First-principles data

Crystal; Space group; System; Method; Remark; Result
bare m-HfO2(-111) surface; -; "Cl atom (in Cl2Si; bonded to Si) of the adsorbed product of the step SiCl3* → SiCl2* + Cl* (earlier: Si2Cl6 dissociates at its bond to SiCl3; SiCl3 = trichlorosilyl), coverage 0.76 per nm²"; HSE06 ΔSCF on r²SCAN+rVV10 geometries; "not checked against measurements; the product may have lower forms"; Cl 2p3/2 XPS chemical shift referenced to the Cl atom bonded to Si in the free Si2Cl6 molecule -1.14 eV
rearranged form of bare C54-TiSi2(001), after adsorbing 7.7 I per nm²; -; removal of one surface atom as SiI4(g), 1.57 nm² cell; RPBE//r²SCAN+rVV10; "not checked against measurements; a rebuilt layer, which a real surface needn't reach; an upper bound"; removal energy at the easiest site found, with any ligands taken from the surface -0.54 eV
ordered Hf0.5Zr0.5O2; Pc, no. 7; hafnium-site rhodium, net spin 1 μB at charge -2 and 0 μB at charge -3, in a metastable form at charge -3; DD-r²SCAN; "a lower electronic state was found; one vibration describes it poorly; the host also self-traps holes; such values missed their lab check"; photoluminescence linewidth at 0 K for recombination of a valence-band hole with the defect in charge state -3 0.49 eV
OH⁻-induced splitting of Si(OH)3-OSi(OH)2F (SiO2 model cluster) at its Si–O bond under aqueous conditions; -; 3 further explicit waters, etchant at 1 mol/L, associative path; ωB97M-V/SMD//B3LYP-D4; this method missed its lab check; "overall free-energy barrier ΔG‡ (25 °C, largest climb from the reactants or any earlier minimum) 68.2 kJ mol⁻¹; log10 of the pseudo-first-order Eyring rate constant per bond in s⁻¹ at 25 °C and 1 mol/L etchant 0.9; base-10 logarithm of the second-order rate constant per bond in L/(mol·s) from the Eyring equation at 25 °C and infinite dilution 8.5"
hydroxylated wurtzite ZnO(0001), with 5.6 bridging OH per nm²; -; "surface Zn atom (bonded to 3 O; 1.5 Å below the adsorbate-free surface's top heavy atom) beside intact adsorbed Si2H6, coverage 0.92 per nm²"; PBEsol ΔSCF on r²SCAN+rVV10 geometries; "its lab check passed, but had no case like this; the slab has an unscreened polarization field; the slab's own field lowers the top's lines by roughly 0.2 eV against the substrate's; at best metastable, as a reacted form is lower; a bond of the surface opens"; Zn 2p3/2 CLS relative to the substrate component 0.44 eV
amorphous mixed oxide of indium, gallium and zinc in the atomic proportions 5:1:6; -; "O atom (bonded to 1 In, 1 Ga and 2 Zn; to 1 In, 1 Ga and 1 Zn without the defect; 2.16 Å from the defect) at an O vacancy (charge +2; the missing O was bonded to 4 Zn; nearest metals Zn at 2.0 Å, Zn at 2.1 Å, Zn at 2.1 Å, Zn at 2.3 Å and Ga at 3.3 Å)"; HSE06 on r²SCAN geometries; "such values missed their lab check; a learned potential made the glass"; C_Q (e²qQ/h) of ¹⁷O 3.99 MHz
reaction Al(iPr-amd)(CH3)2* → Al(iPr-amd)(CH3)* + CH3* on Al-terminated Ni2Al3(10-11); -; iPr-amd: N,N'-diisopropylacetamidinate; harmonic transition-state theory on r²SCAN+rVV10//rev-vdW-DF2; "the same calculation in rev-vdW-DF2 missed its lab check on barriers; the barrier may be too low, as DFT didn't follow the whole path; the barrier may be far too high, as the path may not begin at the reactant's lowest pose"; "log10 kf(200 °C) in s⁻¹ 6.2; log10 kf(300 °C) in s⁻¹ 7.6; log10 kf(400 °C) in s⁻¹ 8.5; log10 of the reverse rate constant in s⁻¹ at 300 °C, per site at unit coverages -1.0; common logarithm of the reaction probability per molecule striking the surface from the gas at 300 °C 0.0"
reaction Ir(cod)(Cp)* + H* → Ir(cod)* + CpH* on Ir(100); -; cod: 1,5-cyclooctadiene; harmonic transition-state theory on RPBE//rev-vdW-DF2; "the path may rise further; only an estimate, as no saddle converged"; "base-10 logarithm of the per-site forward rate constant in s⁻¹ at 200 °C and unit coverages 8.6; base-10 logarithm of the per-site forward rate constant in s⁻¹ at 300 °C and unit coverages 9.2; base-10 logarithm of the per-site forward rate constant in s⁻¹ at 400 °C and unit coverages 9.7; log10 of the reverse rate constant in s⁻¹ at 300 °C, per site at unit coverages -12.1"
substitutional Ag on the Al site at the Σ3 (111)[1-10] symmetric tilt grain boundary of CsCl-type NiAl; -; one solute atom per 0.57 nm²; RPBE; "not checked against measurements; the fracture surfaces are metastable"; change in ideal work of separation per segregant atom, Rice-Wang thermodynamic model, segregant at its most favourable site on either fracture surface (negative if embrittling) -0.72 eV
HfO2 with an interfacial layer of SiO2 on Si0.75Ge0.25(001) strained to match silicon; -; "interstitial H (charge -1; 2.0 Å into the amorphous SiO2 from the Si0.75Ge0.25/SiO2 interface at the channel's lower face; nearest its centre are H at 0.0 Å, Si at 1.5 Å and O at 2.5 Å) in a stack"; PBEsol on HSE06 geometries; "atoms' shifts narrowly missed their lab check; one small model of the interface; the alloy is an ordered stand-in; atoms move off their sites"; "initial-state O 1s BE shift due to the defect for the atom with the lower of 2 distinct values 3.7 Å from its center -0.27 eV; defect-induced O 1s BE shift without final-state effects (one atom 3.7 Å from the defect center, higher signed value of the 2 site types there) -0.07 eV; initial-state Si 2p XPS shift produced by the defect at a single atomic site 3.7 Å from its center 0.02 eV"
a Ge dangling bond (backed by two Ge and one Si) near the interface of SiO2 on relaxed Si0.25Ge0.75(001); -; 0.5 Å into the Si0.25Ge0.75 from interface 2, total charge 0, reaction: Ge-H + H′2 → Ge-H′ + HH′; r2SCAN; "one path at one site in one model; the same calculation in HSE06 missed its lab check"; "relative energy of the initial configuration (zero: neutral passivated defect alone + gaseous H2) 0.00 eV; E(TS) w.r.t. isolated passivated site (q = 0) + gas-phase H2 2.92 eV; relative energy of the final state (zero = neutral passivated site alone + H2 gas) 0.67 eV"
the reactant complex of the gas-phase oxidative addition Mo(C6H6)(CO)2 + HCl → MoH(C6H6)Cl(CO)2; -; singlet; PW6B95-D3(BJ)//ωB97X-D3(BJ); not checked against measurements; enthalpy change from the free reactants at 298 K -55.1 kJ mol⁻¹
As2Se3; C2/m, no. 12; palladium interstitial; r²SCAN+rVV10 with HSE06 band edges; "a lower state may be missing; less sure for a partly filled d or f shell; a charge may not be stable; this method missed its lab check"; "(0/2+) charge transition level above the VBM 0.26 eV; (0/2+) charge transition level below the CBM 0.80 eV"
otherwise H-terminated Si(001)-(2×1); -; "reaction Si2H5* + H* → SiH2* + SiH4(g) (elimination from an adsorbed fragment; the group's SiH3 leaves with the other site's H, and its Si atom bonds to that site) at the two atoms of one dimer (Ge-Si2H5 and Ge-H), 2.36 nm² cell"; RPBE//r²SCAN+rVV10; "not checked against measurements; a lower path may exist"; "forward barrier, highest climb from a minimum to a saddle point 2.22 eV; reverse barrier (largest rise from a minimum to a saddle) 1.13 eV"
ligand-exchange pathway from TiH3Br + BH3 to TiH4 + BH2Br in the gas phase; -; -; ωB97M-V//ωB97X-D3(BJ); not checked against measurements; "ΔH_rxn at 298 K 117.6 kJ mol⁻¹; Gibbs free energy of the products relative to the reactants at 100 °C and 1 bar 118.3 kJ mol⁻¹; Gibbs free energy of the products relative to the reactants at 200 °C and 1 bar 118.5 kJ mol⁻¹; Gibbs free energy of the products relative to the reactants at 300 °C and 1 bar 118.8 kJ mol⁻¹; Gibbs free energy of the products relative to the reactants at 400 °C and 1 bar 119.0 kJ mol⁻¹"
solid Pb(C6H12NS2)2 (C6H12NS2 has SMILES CCN(C(=S)[S-])C(C)C); -; molecular crystal, space group C2/c, 2 formula units per primitive cell; rev-vdW-DF2; this method missed its lab check on differences between like compounds; zero-point energy difference (gas − solid) -1.3 kJ mol⁻¹